compound & symmetry & system & method & remark & result & experiment \\
\hline
LaAgOS & P4/nmm & (100) surface, 12.3 Å film & PBE & - & mean nearest-neighbor separation 2.447 Å; film thickness (nucleus to nucleus) 10.19 Å; shortest interatomic distance 2.225 Å & - \\
cubic tin dioxide & Pa-3, cubic & - & SevenNet-0 (machine-learned potential) & - & formation energy from the elements -1.58 eV atom⁻¹ & SnO2 (tetragonal, P42/mnm): formation enthalpy -581 kJ/mol (293 K) \\
L12-ordered Fe3Pt & - & (111) surface, d_slab = 8.6 Å & PBE & - & magnetization M 2.21 μ_B/atom & - \\
hexagonal ZrN (zirconium nitride) & P63/mmc, hexagonal & (10-10) surface, d_slab = 10.9 Å & PET-OMat-S (machine-learned potential) & - & specific surface energy 1.51 J m-2 & - \\
Sb2SSeI2 & Pmn21 & - & r2SCAN+D3(BJ) & - & computed widest gap in the density of states around E_F 1.711 eV; computed electronic gap between occupied and empty levels 1.711 eV & - \\
monoclinic ordered In0.25Ga0.25Al0.5P0.75As0.25 & Cm, monoclinic & - & PBEsol & doubtful & electron effective mass m* 0.33 mₑ & - \\
monoclinic Zr2Mo2S7Br & Cm, monoclinic & dopants far apart & PBE+D3(BJ) & - & minimum Br–Br separation 6.287 Å & - \\
orthorhombic ordered Ta0.5Nb0.5B & Amm2, orthorhombic & (010) surface, d_slab = 6.5 Å & PBEsol & - & mean nearest-neighbor separation 2.063 Å; film thickness (nucleus to nucleus) 4.803 Å; shortest interatomic distance 1.779 Å & - \\
3C-silver & - & (110) surface, d_slab = 5.7 Å & PBEsol & - & specific surface energy 1.20 J m-2 & Ag (Fm-3m): mean surface energy 1.12 J/m² (solid at melting point) \\
Ga5AlN6 & P31m & (10-10) surface, 14.3 Å film & PBEsol & - & ionization potential (IP) 5.99 eV & - \\
tetragonal ordered Ba0.5Sr0.5Hf0.5Ti0.5O3 & I-4, tetragonal & - & PBE & doubtful & electron effective mass m* 0.71 mₑ & - \\
wurtzite mercury telluride & - & (10-10) surface, d_slab = 12.0 Å & PET-MAD-S 1.6 (machine-learned potential) & - & specific surface energy 0.16 J m-2 & - \\
rutile-type magnesium hydride & - & (001) surface, d_slab = 18.0 Å & r2SCAN+D4 & - & ionization potential (IP) 5.68 eV & - \\
rhombohedral Sb & R-3m & - & r2SCAN & - & computed band gap 0.00 eV & Sb (amorphous): band gap 0.1 eV \\
NaTaN2 & R-3m & (11-20) surface, 6.2 Å film & r2SCAN & - & ionization potential (IP) 4.03 eV & - \\
Mg2Zn3S5 & R3m & (11-20) surface, 7.7 Å film & PET-MAD-S 1.6 (machine-learned potential) & - & specific surface energy 0.55 J m-2 & - \\
trigonal SnPb2SeTe2 & P-3m1, trigonal & (10-10) surface, d_slab = 7.7 Å & HSE06 & - & computed band gap 1.00 eV & - \\
Si3H & - & sheet, with Cl for the outermost H & r2SCAN & - & ionization potential (IP) 5.90 eV & - \\
MgCd3Se2Te2 & Pm & - & HSE06@PBE & - & computed band gap 1.27 eV & - \\
trigonal ordered ZnS0.5Te0.5 & P3m1, trigonal & neutral vacant zinc site (Va_Zn) (next to 3 S and 1 Te), pure-element reservoirs, 36-atom supercell & PET-OMat-S (machine-learned potential) & - & ΔE_f 1.76 eV & - \\
Sc3InAl2Sb6 & P4mm & neutral Al vacancy (site 1 of 2), 48-atom cell & LDA & - & near-Fermi-level density of states (DOS, window half-width ≈ 0.4 eV) 0.456 states/eV per atom & - \\
B4 magnesium selenide & - & (11-20) surface, d_slab = 4.2 Å & HSE06@PBE & - & computed band gap 4.04 eV & bulk MgSe (zincblende, F-43m): band gap 4.0 eV \\
cubic Li2AgCd & F-43m, cubic & - & PBEsol & - & unit-cell parameter a 6.460 Å; theoretical density 5.770 g/cc; mean nearest-neighbor separation 2.797 Å; shortest interatomic distance 2.797 Å & - \\
monoclinic As2Se3 (arsenic triselenide) & C2/m, monoclinic & nanosheet, 4 layers thick & PBE0@PBE & - & ionization potential (IP) 5.70 eV & - \\